Computed values

Within LAK with a full core hole on r²SCAN geometries, an O atom (neighbours Ga at 1.82 Å (which has 4 O), Zn at 1.96 Å (5 O), Zn at 1.98 Å (4 O)) in amorphous InGaZnO₄ (a-InGaZnO₄) (quenched structure 8 without defects, reorganized into a lower-energy form, spectrum broadened by 1 eV, energy scale aligned using the measured ZnO peak) (remark: not checked against measurements; a learned potential made the glass) is found to have a peak cross-section of the O K-edge absorption (1st of 4 peaks) of 0.92 Mb, a peak cross-section of the O K-edge absorption (2nd of 4 peaks) of 0.81 Mb, a peak cross-section of the O K-edge absorption (3rd of 4 peaks) of 0.80 Mb and a peak cross-section of the O K-edge absorption (4th of 4 peaks) of 0.46 Mb.